Calculated properties

We ran r²SCAN+rVV10 on glassy ZnO-SnO2-WO3 (molar ratio 56:34:10) (remark: a learned potential made the glass; this method failed its lab check; its conductivities tend to be low) and found that its Allen-Feldman thermal conductivity at 300 K is 0.760 W/(m K) and its thermal diffusivity at 300 K is 0.294 mm²/s. We ran r²SCAN+rVV10 on glassy SnO2-Ga2O3-SiO2 (molar ratio 71.1:11.1:17.8) (remark: a learned potential made the glass; this method failed its lab check; its conductivities tend to be low) and found that its Allen-Feldman thermal conductivity at 300 K is 0.735 W/(m K) and its thermal diffusivity at 300 K is 0.313 mm²/s. When glassy HfO2-Al2O3-ZrO2 (molar ratio 66.7:11.1:22.2) is calculated with r²SCAN+rVV10 (remark: a learned potential made the glass; this method failed its lab check; its conductivities tend to be low), the Allen-Feldman thermal conductivity at 300 K is 0.907 W/(m K) and the thermal diffusivity at 300 K is 0.350 mm²/s. When glassy SiO2-B2O3-TiO2 (molar ratio 64.5:29:6.5) is calculated with r²SCAN+rVV10 (remark: a learned potential made the glass; the cells have voids; this method failed its lab check; its conductivities tend to be low), the Allen-Feldman thermal conductivity at 300 K is 0.726 W/(m K) and the thermal diffusivity at 300 K is 0.441 mm²/s. When glassy N42Si58 (2.467 g/cm3) is calculated with r²SCAN+rVV10 (remark: a learned potential made the glass; this method failed its lab check; its conductivities tend to be low), the Allen-Feldman thermal conductivity at 300 K is 0.936 W/(m K) and the thermal diffusivity at 300 K is 0.530 mm²/s. We ran r²SCAN+rVV10 on amorphous Ga66Zn18In8Sn8 oxide (remark: a learned potential made the glass; this method failed its lab check; its conductivities tend to be low) and found that its Allen-Feldman thermal conductivity at 300 K is 0.828 W/(m K) and its thermal diffusivity at 300 K is 0.320 mm²/s. We ran r²SCAN+rVV10 on amorphous Si62H22B16 at 1.981 g/cm³ (remark: a learned potential made the glass; this method failed its lab check; its conductivities tend to be low) and found that its Allen-Feldman thermal conductivity at 300 K is 0.560 W/(m K) and its thermal diffusivity at 300 K is 0.326 mm²/s. We ran r²SCAN+rVV10 on glassy In2O3-Ga2O3-ZnO (29.9 mol% Ga2O3 and 13.1 mol% ZnO, balance In2O3) (remark: a learned potential made the glass; this method failed its lab check; its conductivities tend to be low) and found that its Allen-Feldman thermal conductivity at 300 K is 0.777 W/(m K) and its thermal diffusivity at 300 K is 0.310 mm²/s.